{"compound": "reaction Mo(N(CH3)2)4* + H* → Mo(N(CH3)2)3* + HN(CH3)2* on Si-terminated Mo3Si(110)", "method": "harmonic transition-state theory on optB88-vdW//rev-vdW-DF2", "remark": "the same calculation in rev-vdW-DF2 missed its lab check on barriers; an adsorbed state has a lower form, perhaps behind a barrier; the program warned about an electronic state; only an estimate, as no saddle converged", "log10 of the forward rate constant in s⁻¹ (200 °C, per site at unit coverages)": 2.9, "log10 of the forward rate constant in s⁻¹ (300 °C, per site at unit coverages)": 4.8, "log10 of the forward rate constant in s⁻¹ (400 °C, per site at unit coverages)": 6.2}